Simulation summary

[r2SCAN] Cl-modified H-Si(111) (originally one H on each top Si, 7.8 Cl/nm² in place of H), recoil ejection of Cl from the surface, 1.15 nm² slab at 0 K, outermost Cl launched along the outward normal, 1 bond to substrate Si (remark: this method missed its lab check on differences between elements' cohesive energies): frozen-atom removal energy (to take neutral Cl far away with every atom frozen) = 4.02 eV
[HSE06 on r²SCAN geometries] β-Si3N4(0001) with 6.0 OH and 6.0 NH per nm², recoil ejection of OH from the surface, kick along the outward normal to the group OH as a whole, which has 1 O-Si bond to the surface and whose O is outermost, 1.50 nm² cell at 0 K (remark: not checked against measurements): frozen-atom removal energy (to take neutral OH far away with every atom frozen) = 5.86 eV